- Mn2Fe3Ga3 (No. 47): r2SCAN meta-GGA mass density 7.80 g/cm^3, energy above the convex hull of competing phases 48 meV/atom, E_coh 3.75 eV per atom, DOS at EF 0.52 per eV per atom
- Pb2Sc14N10S3 (P-6m2): r2SCAN meta-GGA mass density 5.19 g/cm^3, energy above the convex hull of competing phases 47 meV/atom, E_coh 6.03 eV per atom, DOS at EF 0.18 per eV per atom
- Fe2Au (I4/mmm): r2SCAN meta-GGA mass density 12.38 g/cm^3, energy above the convex hull of competing phases 14 meV/atom, E_coh 4.24 eV per atom, DOS at EF 0.42 per eV per atom
- CsMgScSe3 (No. 63): r2SCAN+rVV10 mass density 4.22 g/cm^3, energy above the convex hull of competing phases 27 meV/atom, E_coh 4.20 eV per atom
- ScZr2NbN4 (No. 194): r2SCAN meta-GGA mass density 6.80 g/cm^3, energy above the convex hull of competing phases 104 meV/atom, E_coh 6.93 eV per atom, DOS at EF 0.26 per eV per atom
- Y2TcRh5B2 (No. 139): r2SCAN meta-GGA mass density 9.15 g/cm^3, energy above the convex hull of competing phases 112 meV/atom, E_coh 6.06 eV per atom, DOS at EF 0.59 per eV per atom
- Rb3LaIrO6 (No. 194): r2SCAN meta-GGA mass density 5.24 g/cm^3, energy above the convex hull of competing phases 52 meV/atom, E_coh 4.57 eV per atom
- KNiO2 (No. 122): r2SCAN+U mass density 3.63 g/cm^3, energy above the convex hull of competing phases 67 meV/atom
- HfTi4Re3Cd2 (No. 99): r2SCAN+rVV10 mass density 11.30 g/cm^3, E_coh 5.58 eV per atom, DOS at EF 0.452 per eV per atom
- NaAgSiS3 (No. 9): r2SCAN+rVV10 mass density 3.17 g/cm^3, E_coh 3.85 eV per atom
- TaNiPt (No. 40): r2SCAN meta-GGA mass density 16.51 g/cm^3, energy above the convex hull of competing phases 1 meV/atom, E_coh 6.68 eV per atom, DOS at EF 0.38 per eV per atom
- RuIr2Sn7 (I4/mmm): r2SCAN meta-GGA mass density 10.49 g/cm^3, energy above the convex hull of competing phases -7 meV/atom, E_coh 4.58 eV per atom, DOS at EF 0.30 per eV per atom
- Ag2ZnSi4H3I3 (P-1): r2SCAN meta-GGA mass density 3.93 g/cm^3, energy above the convex hull of competing phases 98 meV/atom, E_coh 2.93 eV per atom
- Cu4Zr6N6Se5 (R-3m): r2SCAN meta-GGA mass density 6.58 g/cm^3, energy above the convex hull of competing phases 63 meV/atom, E_coh 5.67 eV per atom, DOS at EF 0.07 per eV per atom
- Y2AlThN4H (I4/mcm): r2SCAN meta-GGA mass density 7.27 g/cm^3, energy above the convex hull of competing phases 114 meV/atom, E_coh 5.97 eV per atom
- LiGdHg30Se8S24 (Cm): r2SCAN+rVV10 mass density 7.52 g/cm^3, energy above the convex hull of competing phases 61 meV/atom
- Zn8In8Sb8HTe8 (No. 8): r2SCAN+rVV10 mass density 5.69 g/cm^3, E_coh 2.68 eV per atom, DOS at EF 0.197 per eV per atom
- Bi3Mn2SbSeS7 (P21/m): r2SCAN+rVV10 mass density 5.99 g/cm^3, energy above the convex hull of competing phases 23 meV/atom, E_coh 3.56 eV per atom
- MgNiAl2 (No. 123): r2SCAN meta-GGA mass density 3.76 g/cm^3, energy above the convex hull of competing phases 112 meV/atom, E_coh 3.68 eV per atom, DOS at EF 0.36 per eV per atom
- MgBe3Te2Se2 (No. 31): r2SCAN meta-GGA mass density 4.36 g/cm^3, E_coh 3.63 eV per atom
- Sc5GeTe4 (No. 87): r2SCAN+rVV10 mass density 5.50 g/cm^3, energy above the convex hull of competing phases 24 meV/atom, E_coh 4.81 eV per atom, DOS at EF 0.61 per eV per atom
- V3O7 (No. 61): r2SCAN+U mass density 2.88 g/cm^3, energy above the convex hull of competing phases 8 meV/atom; vs experiment: V3O7 (C2/c): density = 3.46 g/cm³ (single crystal, macroscopic density)
- BiNb2O6 (No. 15): r2SCAN meta-GGA mass density 6.99 g/cm^3, energy above the convex hull of competing phases 76 meV/atom, DOS at EF 0.12 per eV per atom
- Zn2InGaSb2Te2 (No. 1): r2SCAN+rVV10 mass density 5.64 g/cm^3, energy above the convex hull of competing phases 60 meV/atom, E_coh 2.76 eV per atom
- BaZn3Al2 (No. 62): DFT-LDA mass density 5.56 g/cm^3, energy above the convex hull of competing phases 32 meV/atom, DOS at EF 0.30 per eV per atom
- MnFe5Al2 (No. 115): r2SCAN meta-GGA mass density 6.44 g/cm^3, energy above the convex hull of competing phases 119 meV/atom, E_coh 4.29 eV per atom, DOS at EF 0.71 per eV per atom
- Gd(C2H3O2)2(HCO2)·2H2O (No. 11): r2SCAN+rVV10 mass density 2.53 g/cm^3, energy above the convex hull of competing phases 74 meV/atom, E_coh 4.78 eV per atom
- α-Bi2O2(SeO3): r2SCAN+rVV10 mass density 7.61 g/cm^3, energy above the convex hull of competing phases -52 meV/atom, E_coh 4.01 eV per atom
- CaCdHf2O6 (No. 146): r2SCAN meta-GGA mass density 7.80 g/cm^3, energy above the convex hull of competing phases 22 meV/atom, E_coh 6.49 eV per atom
- Zr30In5CBi18 (No. 162): r2SCAN meta-GGA mass density 9.52 g/cm^3, energy above the convex hull of competing phases 28 meV/atom, E_coh 4.76 eV per atom, DOS at EF 0.42 per eV per atom
- SrHfO3 (Pnma): r2SCAN meta-GGA mass density 7.64 g/cm^3, energy above the convex hull of competing phases -49 meV/atom, E_coh 6.99 eV per atom; vs experiment: density = 7.6 g/cm³ (orthorhombic perovskite)
- spinel CdCr2Se4 (No. 227): r2SCAN meta-GGA mass density 5.60 g/cm^3, energy above the convex hull of competing phases -25 meV/atom, E_coh 3.43 eV per atom; vs experiment: density = 5.675 g/cm³ (spinel, 298 K)